rev-vdW-DF2 run on AlCpCl2 adsorbed on Al/Cu-terminated η2-CuAl(001) (axes b < c < a) (remark: this method missed its lab check) finished: binding energy to the surface (negative if bound) = -2.27 eV, formation energy ΔE_f with respect to solid aluminum and gaseous CH4, HCl and H2 = 1.39 eV